Calculated properties

## ordered Hf0.25Ti0.75N (#12), -2.4% biaxial strain parallel to (100)
DFT (PBE) results
volume: 10 Å^3/atom